[r²SCAN+rVV10] single Ni adatom on θ-TaN(0001), with a full layer of NH in the places of the next N (remark: this method missed its lab check on barriers; the slab's magnetism may be an artefact; an idealized termination): hopping diffusion barrier in the easiest direction = 0.739 eV
[rev-vdW-DF2] isolated Ir adatom on the clean (010) surface of NiSi (space group Pnma, shortest axis b) (remark: the same calculation in r2SCAN+rVV10 missed its lab check on barriers; the adatom is metastable, as it's lower once it enters or rearranges the surface; probably depends on the cell's size; the thin slab distorts; the surface is metastable, as it has a lower form): hopping diffusion barrier in the easiest direction = 1.615 eV, hopping diffusion barrier in the second easiest direction = 2.832 eV
[PBEsol] a single Ru adatom on W(110) with Sb in a quarter of its top layer (remark: not checked against measurements; the adatom is metastable, as it's lower once it enters or rearranges the surface; the adatom is partly embedded, or the surface buckles under it; the added element's arrangement is assumed): hopping diffusion barrier in the easiest direction = 1.287 eV, hopping diffusion barrier in the second easiest direction = 1.394 eV, barrier for exchange with a surface atom = 0.136 eV
[r²SCAN+rVV10] single Cu adatom on Cu(100) at an Cl coverage of 0.25 ML (remark: not checked against measurements; the added element's arrangement is assumed): hopping diffusion barrier in the easiest direction = 0.350 eV
[r²SCAN+rVV10] isolated germanium atom adsorbed on the graphene basal plane (remark: this method missed its lab check on barriers): hopping diffusion barrier in the easiest direction = 0.010 eV
[RPBE] a single Rh adatom on Rh(111) with a quarter monolayer of I (remark: not checked against measurements; the added element's arrangement is assumed): hopping diffusion barrier in the easiest direction = 0.365 eV
[PBEsol] single Cu adatom on a coherently strained Pt bilayer on a substrate of Ru(0001) (remark: not checked against measurements; the added element's arrangement is assumed): hopping diffusion barrier in the easiest direction = 0.162 eV
[RPBE] lone Cu adatom on the Sb-alloyed Ta(110) surface, with Sb in 25% of top-layer sites (remark: not checked against measurements; probably depends on the cell's size; the added element's arrangement is assumed): hopping diffusion barrier in the easiest direction = 0.561 eV
[RPBE] Ru monomer on a monolayer of Cu strained pseudomorphically to Ir(111) (remark: not checked against measurements; the adatom is metastable, as it's lower once it enters or rearranges the surface; it may sink or react before it hops; it's partly embedded in the top layer; the added element's arrangement is assumed): hopping diffusion barrier in the easiest direction = 0.395 eV, barrier for exchange with a surface atom = 0.075 eV
[RPBE] single Au adatom on the Ag(111) surface (remark: the same calculation in r2SCAN+rVV10 missed its lab check on barriers): hopping diffusion barrier in the easiest direction = 0.078 eV
[RPBE] Co monomer on a monolayer of W strained pseudomorphically to Mo(110) (remark: not checked against measurements; functionals disagree on its spin; the added element's arrangement is assumed): hopping diffusion barrier in the easiest direction = 0.555 eV
[RPBE] isolated Au adatom on the clean (001) surface of tetragonal β-Mo₂N-type W₂N (remark: the same calculation in r2SCAN+rVV10 missed its lab check on barriers; the surface is metastable, as it has a lower form): hopping diffusion barrier in the easiest direction = 0.578 eV, hopping diffusion barrier in the second easiest direction = 0.634 eV
[rev-vdW-DF2] isolated Cu adatom on a 1T-HfS₂ monolayer (remark: the same calculation in r2SCAN+rVV10 missed its lab check on barriers): hopping diffusion barrier in the easiest direction = 0.453 eV
[r²SCAN+rVV10] single Co adatom on 1L-MoTe₂ (remark: this method missed its lab check on barriers; the adatom is metastable, as it's lower once it enters or rearranges the surface; assumes that the spin changes freely along the path): hopping diffusion barrier in the easiest direction = 0.667 eV
[r²SCAN+rVV10] lone Cu adatom on the Pd-alloyed Co(0001) surface, with Pd in 25% of top-layer sites (remark: not checked against measurements; the added element's arrangement is assumed): hopping diffusion barrier in the easiest direction = 0.355 eV
[HSE06//r²SCAN+rVV10] a single N adatom on bare GaN(10-10) (remark: the same calculation in r2SCAN+rVV10 missed its lab check on barriers; the adatom is metastable, as it's lower once it enters or rearranges the surface): hopping diffusion barrier in the easiest direction = 1.616 eV
[PBEsol] single Ru adatom on monolayer h-BN (remark: the same calculation in r2SCAN+rVV10 missed its lab check on barriers): hopping diffusion barrier in the easiest direction = 0.496 eV
[r²SCAN+rVV10] single Ru adatom on the Pt(111) surface (remark: this method missed its lab check on barriers): hopping diffusion barrier in the easiest direction = 0.251 eV
[RPBE] single Ru atom adsorbed on Ti(0001) at a biaxial strain of −1.5% (remark: not checked against measurements): hopping diffusion barrier in the easiest direction = 0.267 eV
[RPBE] single Sn adatom on clean TiN(100) (remark: the same calculation in r2SCAN+rVV10 missed its lab check on barriers; the program warned about an electronic state): hopping diffusion barrier in the easiest direction = 0.624 eV